Simulation summary

| formula | space group | theory | remark | result |
|---|---|---|---|---|
| Mo1 O6 Y1 Zn2 | Pca21, No. 29 | DFT-r2SCAN | the magnetic order is undecided | largest site-resolved magnetic moment 0.45 μB; saturation magnetization 0.09 T; energy of the lowest non-ferromagnetic order relative to the ferromagnetic state 0.0 meV per magnetic atom |
| O8 Re1 Ru2 W1 | Pnn2, No. 34 | DFT-r2SCAN | - | largest site-resolved magnetic moment 0.36 μB; saturation magnetization 0.00 T; magnitude of the spin polarisation of the Fermi-level density of states 0.00 %; energy of the lowest non-ferromagnetic order relative to the ferromagnetic state -21 meV per magnetic atom |
| Al1 B1 O5 V1 | P21/c, No. 14 | r2SCAN+U | the magnetic order is undecided | largest site-resolved magnetic moment 0.71 μB; saturation magnetization 0.00 T; energy of the lowest non-ferromagnetic order relative to the ferromagnetic state 0.0 meV per magnetic atom |
| CuGeO3 | Pnma | r2SCAN+U+rVV10 | - | largest site-resolved magnetic moment 0.70 μB; saturation magnetization 0.00 T; energy of the lowest non-ferromagnetic order relative to the ferromagnetic state -33 meV per magnetic atom |
| Al3 Cu1 O6 | R32, No. 155 | DFT-r2SCAN | - | largest site-resolved magnetic moment 0.97 μB; saturation magnetization 0.00 T; energy of the lowest non-ferromagnetic order relative to the ferromagnetic state -127 meV per magnetic atom |
| Cu3 Mg1 O12 Si4 | P2/m, No. 10 | r2SCAN+U | the magnetic order is undecided | largest site-resolved magnetic moment 0.74 μB; saturation magnetization 0.00 T; energy of the lowest non-ferromagnetic order relative to the ferromagnetic state -1 meV per magnetic atom |
| Fe3InO6 | Cm | r2SCAN+U | - | largest site-resolved magnetic moment 3.93 μB; saturation magnetization 0.00 T; energy of the lowest non-ferromagnetic order relative to the ferromagnetic state -185.8 meV per magnetic atom |
| Al2 Cu3 O6 | C2/m, No. 12 | r2SCAN+U | - | largest site-resolved magnetic moment 0.72 μB; saturation magnetization 0.00 T; energy of the lowest non-ferromagnetic order relative to the ferromagnetic state -8.1 meV per magnetic atom |
| Gd1 Mo1 O5 | P21/c, No. 14 | DFT-r2SCAN | the magnetic order is undecided | largest site-resolved magnetic moment 6.85 μB; saturation magnetization 0.00 T; energy of the lowest non-ferromagnetic order relative to the ferromagnetic state -1 meV per magnetic atom |
| ordered CoI0.5Br1.5 | C2, No. 5 | r2SCAN+U | - | largest site-resolved magnetic moment 2.58 μB; saturation magnetization 0.00 T; energy of the lowest non-ferromagnetic order relative to the ferromagnetic state -25 meV per magnetic atom |
| In1 Mo1 O3 | P-1, No. 2 | DFT-r2SCAN | - | largest site-resolved magnetic moment 0.22 μB; saturation magnetization 0.00 T; energy of the lowest non-ferromagnetic order relative to the ferromagnetic state -3 meV per magnetic atom |
| FeCoAl2 | P4/mmm | DFT-r2SCAN | - | largest site-resolved magnetic moment 2.09 μB; saturation magnetization 0.00 T; magnitude of the spin polarisation of the Fermi-level density of states 0.00 % |